Computed values

- 4H-CSi, ruthenium-for-silicon substitution (RuSi), 4H polytype, charge +1, spin 1/2, on the hexagonal site of Si, about C1 symmetry, nucleus: Si with 4 C at 1.87 to 1.92 Å, 3.1 Å from the atom with the most spin: PBEsol on HSE06 geometries (remark: sensitive to the k-mesh; the isotropic part lacks core polarization) isotropic hyperfine interaction with the ²⁹Si nucleus -29.5 MHz, A_dip(²⁹Si) (A∥ = A_iso + 2A_dip) -3.63 MHz
- diamond cubic Si, sulfur at a substitutional site next to gold at a substitutional site (SSi–AuSi), charge +1, spin 1, about C3v symmetry, nucleus: Si with 4 Si at 2.35 to 2.36 Å, 5.93 Å from the atom with the most spin, mean of 6 alike: DD-PBE0 on HSE06 geometries (remark: the ground state is unsure; the isotropic part lacks core polarization) isotropic hyperfine interaction with the ²⁹Si nucleus -10.7 MHz, A_dip(²⁹Si) (A∥ = A_iso + 2A_dip) -2.34 MHz
- beta-N4Si3, oxygen-for-nitrogen substitution next to a hafnium-for-silicon substitution (ON–HfSi), charge 0, spin 1/2, on the N site with 3 Si at a mean 1.73 Å, about Cs symmetry, nucleus: Si with 4 N at 1.66 to 1.76 Å, 3.05 Å from the atom with the most spin, mean of 2 alike: DD-PBE0 on HSE06 geometries (remark: this charge is never the stable one; the isotropic part lacks core polarization) isotropic hyperfine interaction with the ²⁹Si nucleus -55.9 MHz, A_dip(²⁹Si) (A∥ = A_iso + 2A_dip) -2.89 MHz